At the PBEsol level, LiBC (P-6m2) shows a C33 of 201.9 GPa, a C44 of 41.18 GPa and a Poisson's ratio (Hill) of 0.190.

According to HISS, cubic perovskite strontium ferrate(IV) (Pm-3m) has a V/N of 11.2 Å³/atom.

At the r²SCAN+D3(BJ) level, a two-dimensional structure of CuC4NH3I (P-1) (number of layers: 1) shows an ionization energy of 4.38 eV.

At the r²SCAN+D3(BJ)-ATM level, Zn substituting for P (site 2 of 2) in CdP2 (Pna21) (1 in 16) shows a theoretical widest band gap in the vicinity of the Fermi level of 0.792 eV and a theoretical occupied-unoccupied gap of 0.000 eV. In experiments on undoped CdP2 (phase not stated), the band gap is 2.02 eV.